BEEF-vdW run on CsBiGeS4 (space group P2_1/c) finished: heat of formation = -0.70 eV per atom
MS2 run on lead germanate (space group P3) finished: bulk elastic modulus = 37 GPa [experiment: bulk modulus = 39.44 GPa (trigonal, single crystal, 298 K, Hill average of single-crystal constants, adiabatic, resonance)]